Crystal; Symmetry; System; Method; Remark; Surface energy [J/m²]
Mn2Au5; C2/m; (001) surface; r²SCAN; -; 1.3
MgLu2Se4; Fd-3m, cubic; (100) facet, another termination; r²SCAN+rVV10; may be polar; 0.9
Co2Sc3Si3; Cmcm, orthorhombic; (010) facet; r²SCAN; -; 1.4
Rh7Nb; Fm-3m, cubic; (331) facet; r²SCAN; -; 2.5
Gd3SbO7; Cmcm, orthorhombic; (011) facet; r²SCAN; -; 1.0
Bi3SbTe2; C2/c, monoclinic; (10-1) facet; r²SCAN+rVV10; -; 0.4
CdMgTe2; P-4m2, tetragonal; (112) facet; r²SCAN; -; 0.3
Sr2MnZrO6; Fm-3m; (100) surface; r²SCAN+U; -; 1.3
NbHf2C; R-3m, rhombohedral; (10-17) facet; r²SCAN; perhaps lowered by a distortion; 1.8
Cu2Ga2Se3S; C2; (101) surface; r²SCAN+rVV10; -; 0.6
InAu2Te3; Cc, monoclinic; (13-3) facet; r²SCAN+rVV10; -; 0.4
Sn2Hf6O; P4/mnc, tetragonal; (100) facet; r²SCAN; -; 1.6
NiY2; Pnma, orthorhombic; (001) facet, nonmagnetic calculation; r²SCAN; -; 1.0
Cd4RbP3; P4/mmm, tetragonal; (001) facet; r²SCAN+rVV10; -; 0.3
LiGeSbTe3; Imm2, orthorhombic; (105) facet; r²SCAN; -; 0.2
AlGa3Mg3; Imm2, orthorhombic; (001) facet; r²SCAN; -; 0.8